First-principles data

compound, space group, case, theory, remark, γ_surf [J m⁻²]
Al₂GaP₂As, "Imm2, No. 44", "(010) face, film thickness 3.9 Å", SevenNet-0+D3(BJ) (machine-learned potential), -, 0.84
tetragonal Ba₂YTaO₆, -, "(100) face, film thickness 5.9 Å", PBEsol, -, 1.01
CdZn₂S₃, "Cc, No. 9", "(010) face, film thickness 11.7 Å", PBEsol+D3(BJ), doubtful: it includes the strain energy of another functional's geometry, 0.81
Ta2MoCrN4, P-6m2, "(11-20) surface, 5.7 Å film", PET-OMat-S (machine-learned potential), -, 1.84
BaCaZnAs₂, "Cmc2₁, No. 36", "(110) face, film thickness 16.7 Å", HSE06, doubtful: it includes the strain energy of another functional's geometry, 0.87
LaPd2Sn2, C2/m, "(110) surface, 13.0 Å film", PET-OMat-S (machine-learned potential), -, 0.89
Au3Ge2, P-1, "(010) surface, 10.5 Å film", HSE06, doubtful: it includes the strain energy of another functional's geometry, 0.51
Ti₄Fe, "I4/m, No. 87", "(100) face, film thickness 7.1 Å", LDA, doubtful: it includes the strain energy of another functional's geometry, 2.51
YScIr, "P6̄2m, No. 189", "(101̄0) face, film thickness 18.3 Å", r²SCAN+SOC, -, 1.22
Hf₃ZrBi₂P₂, "P3m1, No. 156", "(112̄0) face, film thickness 7.6 Å", PET-OMAD-S (machine-learned potential), -, 1.53
YNi₄ZnSn₂, "R3̄m, No. 166", "(112̄0) face, film thickness 8.4 Å", LDA, doubtful: it includes the strain energy of another functional's geometry, 1.76
Co₄PdAl₅, "P4/mmm, No. 123", "(110) face, film thickness 7.9 Å", WC, doubtful: it includes the strain energy of another functional's geometry, 2.36
TaPd₃, "Pmmn, No. 59", "(100) face, film thickness 6.8 Å", HSE06, doubtful: it includes the strain energy of another functional's geometry, 1.87
Ti₃WRu₄, "R3̄m, No. 166", "(112̄0) face, film thickness 10.8 Å", r²SCAN+SOC, doubtful: it includes the strain energy of another functional's geometry, 2.38
La₂YIn₃Te₆, "C2/m, No. 12", "(010) face, film thickness 20.0 Å", r²SCAN+SOC, doubtful: it includes the strain energy of another functional's geometry, 0.50
MgSn₂Sb₂, "Cmc2₁, No. 36", "(100) face, film thickness 7.1 Å", PBEsol, -, 0.49
Sc₃Zn₂Ga, "P3̄m1, No. 164", "(112̄0) face, film thickness 7.0 Å", HSE06, doubtful: it includes the strain energy of another functional's geometry, 1.41
ZrRuRhGa, "F4̄3m, No. 216", "(110) face, film thickness 6.6 Å", rev-vdW-DF2, doubtful: it includes the strain energy of another functional's geometry, 2.20
CaHg₂, "P6/mmm, No. 191", "(112̄0) face, film thickness 9.8 Å", r²SCAN+D3(BJ)-ATM+SOC, -, 1.02
Co7Ni2, P-31m, "(0001) surface, 12.0 Å film", r2SCAN, -, 2.39
BaCaCdPAs, "Cmc2₁, No. 36", "(010) face, film thickness 8.6 Å", HSE06, doubtful: it includes the strain energy of another functional's geometry, 0.71
Zr₃CAs, "Cmcm, No. 63", "(110) face, film thickness 10.0 Å", PBEsol, -, 2.45
SrAu6Si, R-3m, "(10-10) surface, 3.9 Å film", PBEsol, -, 0.82
GdRu2B2, Fddd, "(010) surface, 8.9 Å film", r2SCAN, -, 2.11
BaSnS₃, "Pnma, No. 62", "(001) face, film thickness 14.5 Å", PBEsol, -, 0.59
YPt₂Al, "P6₃/mmc, No. 194", "(112̄0) face, film thickness 10.8 Å", r2SCAN, -, 1.57
KBaHgSb, "F4̄3m, No. 216", "(110) face, film thickness 5.8 Å", PBEsol, -, 0.33
NiSeS, "P2₁3, No. 198", "(001) face, film thickness 14.2 Å", PBEsol, -, 0.39
FeCo₄Pt₅, "Pmmm, No. 47", "(110) face, film thickness 6.5 Å", PBEsol, -, 2.06
TaRh, P2/m, "(001) surface, 11.3 Å film", r2SCAN, -, 2.34
Ba2N, R-3m, "(10-11) surface, 13.4 Å film", PBEsol, -, 0.30
VIr5, Cmmm, "(100) surface, 7.6 Å film", HSE06, doubtful: it includes the strain energy of another functional's geometry, 3.57